## MoCl₅* + B* → MoCl₄* + BCl* over Mo(321) at an B precoverage of 16.2 per nm², surface cell area 1.11 nm²
rev-vdW-DF2 results
remark: the search may have missed a lower arrangement of the layer
transition-state Mo–Cl bond length for the bond being broken: 2.95 Å
r(Cl···B) of the newly forming bond in the transition structure: 2.33 Å
ν‡ (magnitude of the imaginary frequency, fixed slab): 129 cm⁻¹
transition-state net Bader charge of the adsorbate: -1.15 e
ΔZPE‡ (forward): -0.04 eV